First-principles data

compound & space group & system & functional & remark & result & expt. \\
\hline
CsRbZn2I6 & Cm & - & HSE06 & - & calculated energy gap 4.19 eV & - \\
ordered In$_{0.5}$Al$_{0.5}$N & No. 166 & biaxially strained by +3.6% in the (0001) plane & HSE06 & - & calculated energy gap 2.44 eV & In0.5Al0.5N (alloy, wurtzite, P63mc): optical gap 2.56 eV (film, sputtered on sapphire, degenerate n-type 10^20-10^21 cm-3, Burstein-Moss shifted) \\
TeSePtS$_6$ & No. 8 & - & rev-vdW-DF2 & - & electron effective mass 0.33 m0 & - \\
HfZr$_2$Co$_3$Zn$_3$In$_3$ & No. 44 & biaxially strained by +1% in the (001) plane & PET-MAD-S 1.6 (machine-learned potential) & - & lowest Γ-point phonon frequency excluding acoustic modes (imaginary reported as negative) 48.19 cm⁻¹ & - \\
YPd & No. 63 & - & GGA-PBEsol & without LO-TO splitting & highest phonon wavenumber at q = 0 (without LO–TO splitting) 172 cm⁻¹ & - \\
CsZnAs & No. 187 & - & PET-OMat-S+D3(BJ) (machine-learned potential) & - & volume per atom 30.5 Å³ per atom & - \\
TaAg$_2$Cu$_3$ & No. 99 & 16 GPa & HSEsol+SOC & - & calculated energy gap 0.00 eV & - \\
Ni$_8$Al$_3$B & No. 89 & - & MACE-MPA-0 (machine-learned potential) & - & Hill-averaged shear modulus G$_H$ 26.01 GPa; Young's modulus (Voigt–Reuss–Hill average) 73.91 GPa; second-order elastic constant C$_{11}$ 217.5 GPa; second-order elastic constant C$_{12}$ 184.4 GPa; second-order elastic constant C$_{13}$ 116.0 GPa; second-order elastic constant C$_{33}$ 174.3 GPa & - \\